Calculated properties

CdBeSSe [P3m1] by DFT (PBEsol) -> static relative permittivity 9
Sr₄TeS₃ [Pm3̄m] by DFT (PBEsol) -> static relative permittivity 14
YScP₂O₈ [I4̄m2] by DFT (PBEsol) -> static relative permittivity 11
Al2AsSb [P-4m2] by PBE+D3(BJ) (remark: doubtful) -> static relative permittivity 13